Calculated properties

compound & case & method & remark & result \\
\hline
Ru(0001), with a quarter layer of O in hcp hollows (2×2) & etch step HF(g) → F (on 1 Ru) + H (on 1 O) (HF splitting its H-F bond, starting over Ru and O), lateral cell area of 1.01 nm² & r2SCAN+rVV10 & - & r(F-H) at the TS, bond broken 1.24 angstrom; lower bound on the imaginary frequency of the transition state 691 cm^-1 \\
2×1-reconstructed Si(001), otherwise H-terminated & reaction F* + H* → HF(g) (recombinative desorption) at neighbouring atoms of two dimers in one row (Ge-F and Ge-H), 2.36 nm² slab cell & r2SCAN+rVV10 & - & transition-state interatomic distance of the F–H bond made in the reaction 1.17 angstrom; d(Ge–H) at the TS (bond cleaved) 1.90 angstrom; d(Ge–F) at the TS (bond cleaved) 2.04 angstrom; lower bound on the imaginary frequency of the transition state 835 cm^-1 \\
bare β-Si3N4(10-10) & etch step HF(g) → F (on 1 Si) + H (on 1 N), with the surface's N-Si parted (HF splitting its H-F bond, starting over Si and N), 1.32 nm² cell & r2SCAN+rVV10 & - & scissile F–H bond length in the transition structure 1.03 angstrom; lower bound on the imaginary frequency of the transition state 491 cm^-1 \\
Pt(111), with a quarter layer of O in fcc hollows (2×2) & etch step HF(g) → F (on 1 Pt) + H (on 1 O) (HF splitting its H-F bond, starting over Pt and O), lateral cell area of 1.07 nm² & r2SCAN+rVV10 & its electronic state is in doubt & r(F-H) at the TS, bond broken 1.03 angstrom; lower bound on the imaginary frequency of the transition state 118 cm^-1 \\
W(110), with half a layer of O in threefold hollows (2×1) & etch step HF(g) → F (on 1 W) + H (on 1 O) (HF splitting its H-F bond, starting over W and O), lateral cell area of 1.13 nm² & r2SCAN+rVV10 & - & r(F-H) at the TS, bond broken 1.11 angstrom; lower bound on the imaginary frequency of the transition state 410 cm^-1 \\